SiC (F-43m), interstitial Al at the C core of the Lomer edge dislocation, Burgers vector 1/2⟨110⟩, line along ⟨110⟩, glide plane (001), core structure: 5/7 ring, one defect per 12.3 Å of line
functional: HSE06 on r2SCAN geometries
remark: the same calculation in r2SCAN missed its lab check in Si; the crystal between the cell's cores is strongly sheared
segregation energy to the dislocation for charge state +3, sign chosen so that positive means attraction: 2.11 eV

Si (#227), Mn_Si at the 90° Shockley partial, Burgers vector 1/6⟨112⟩, line along ⟨110⟩, glide plane (111), core structure: glide set, with the double-period reconstruction, one defect per 15.4 Å of line
functional: r²SCAN
remark: this method missed its lab check
binding energy to the dislocation (positive = attractive) for a mid-gap Fermi level, charge state -1 at the core and 0 in the bulk: 1.05 eV
segregation energy to the dislocation for charge state 0, sign chosen so that positive means attraction: 0.97 eV
segregation energy to the dislocation for charge state -1, sign chosen so that positive means attraction: 1.17 eV